Simulation summary

## wurtzite gallium(III) nitride [P63mc, no. 186], N_i-N_i associate, global-minimum configuration found for each charge state
r²SCAN results
remark: not checked against measurements
relaxation volume (charge +2, Fermi level at the valence band top): 21.4 Å³
relaxation volume (charge +2, Fermi level at the conduction band bottom): 32.9 Å³
slope of the formation energy with tensile biaxial strain in the (001) plane (charge +2, Fermi level at the valence band top): -635 meV/%
slope of the formation energy with tensile strain under uniaxial stress along [100] (charge +2, Fermi level at the valence band top, minimum over orientations): -282 meV/%
slope of the formation energy with tensile strain under uniaxial stress along [100] (charge +2, Fermi level at the valence band top, maximum over orientations): -80 meV/%

## Ag [Fm-3m], Zn on Ag's site at the intrinsic stacking fault on (111)
r2SCAN (VASP) results
relaxation volume (far from the fault): -3.0 Å³

## zinc-blende indium(III) phosphide [F-43m, no. 216], Ti_In, global-minimum configuration found for each charge state
DD-r2SCAN results
relaxation volume (charge +1, Fermi level at the valence band top): -6.1 Å³
relaxation volume (charge +1, Fermi level at the conduction band bottom): 8.0 Å³
slope of the formation energy with tensile biaxial strain in the (001) plane (charge +1, Fermi level at the valence band top): 24 meV/%
slope of the formation energy with tensile strain under uniaxial stress along [110] (charge +1, Fermi level at the valence band top): 12 meV/%

## 2H-aluminum nitride, W_Al, global-minimum configuration found for each charge state
HSE results
remark: not checked against measurements
relaxation volume (charge +3, Fermi level at the valence band top): 7.0 Å³
relaxation volume (charge +3, Fermi level at the conduction band bottom): 28.0 Å³
slope of the formation energy with tensile biaxial strain in the (001) plane (charge +3, Fermi level at the valence band top): 107 meV/%
slope of the formation energy with tensile strain under uniaxial stress along [100] (charge +3, Fermi level at the valence band top): 38 meV/%

## ruthenium metal (Ru) [Fm-3m, no. 225], Ir_Ru at the ISF on the (111) plane
r2SCAN (VASP) results
relaxation volume (far from the fault): 0.6 Å³

## diamond cubic silicon, Al_Si-Ni_i associate, global-minimum configuration found for each charge state
r²SCAN results
relaxation volume (charge 0): 10.8 Å³
slope of the formation energy with tensile biaxial strain in the (001) plane (charge 0, minimum over orientations): -99 meV/%
slope of the formation energy with tensile biaxial strain in the (001) plane (charge 0, maximum over orientations): -48 meV/%
slope of the formation energy with tensile strain under uniaxial stress along [110] (charge 0, minimum over orientations): -60 meV/%
slope of the formation energy with tensile strain under uniaxial stress along [110] (charge 0, maximum over orientations): 19 meV/%

## cubic diamond (carbon), B_C-v_C associate, most stable configuration on the diffusion path
r²SCAN results
remark: this method missed its lab check
relaxation volume (charge -1, Fermi level at the valence band top): 1.2 Å³
relaxation volume (charge -1, Fermi level at the conduction band bottom): 0.4 Å³

## ordered Hf0.5Zr0.5O2 [Pc, no. 7], N_O-v_O associate, ordered alloy, lowest-energy configuration for each charge state
DD-r2SCAN results
remark: not checked against measurements
relaxation volume (charge 0): 0.5 Å³